First-principles data

We ran r2SCAN meta-GGA on LiAgBi2O6 (space group R3) and found that its heat of formation is -0.97 eV atom⁻¹.
When HfMoCN (space group P3m1) is calculated with DFT (PBEsol), the heat of formation is -0.70 eV atom⁻¹.
When Pt2Cu2Te3S (space group I4/mmm) is calculated with SevenNet-l3i5 (machine-learned potential), the heat of formation is 0.02 eV atom⁻¹.
When In2AlP2Sb (space group P-3m1) is calculated with r2SCAN meta-GGA, the heat of formation is -0.12 eV atom⁻¹.